Computed values

crystal	system	theory	remark	result
reaction Ru(cymene)(tmm)* → Ru(cyclo[C(CH(CH3)2)CHCHC(CH2)CHCH])(tmm)* + H* on Ru(0001) precovered with 3.8 NH per nm²	1.59 nm² cell, cymene: p-cymene, tmm: trimethylenemethane	rev-vdW-DF2	this method missed its lab check on clean surfaces' barriers	activation barrier from the adsorbed reactant 0.26 eV; energy of the transition state less that on the clean surface, both relative to the gas 0.75 eV
surface reaction cyclo[C(C)CHCHCHCH](a) → CHCHCHCHCC(a) on the Rh(100) facet	-	r²SCAN+rVV10//rev-vdW-DF2	the same calculation in rev-vdW-DF2 missed its lab check	activation barrier from the adsorbed reactant 0.80 eV
reaction Al(C2H5)(dmap)* → Al(C2H5)* + dmap* on Al/Cu-terminated η2-CuAl(001) (axes b < c < a)	dmap: 1-dimethylamino-2-propoxide	RPBE//rev-vdW-DF2	DFT didn't follow the whole path	activation barrier from the adsorbed reactant 0.92 eV
reaction MoCp(CO)2(NO)* → Mo(CO)2(NO)* + (Cp)* on Mo(110) precovered with 4.6 NH per nm²	1.75 nm² cell	RPBE//rev-vdW-DF2	an adsorbed state may be short-lived; the barrier may be far too high, as the path may not begin at the reactant's lowest pose; DFT didn't follow the whole path	activation barrier from the adsorbed reactant 2.62 eV